- Lu adatom on the CrB-type LuSi(010) surface with Lu termination, without reconstruction, thermodynamically most stable termination: PBEsol + transition-state theory with r2SCAN vibrations (remark: the same calculation in r2SCAN missed its lab check on pure metals' adatoms; uses lower magnetic states in which it wasn't relaxed; this ideal face wouldn't be stable in equilibrium) log10 D of the defect itself, not weighted by its concentration, in cm²/s at 300 °C across [001] -10.4, log10(δD_s / cm³ s⁻¹) at 100 °C across [001], stoichiometric crystal -55.5, log10(δD_s / cm³ s⁻¹) at 300 °C across [001], stoichiometric crystal -39.2, log10(δD_s / cm³ s⁻¹) at 400 °C across [001], stoichiometric crystal -34.7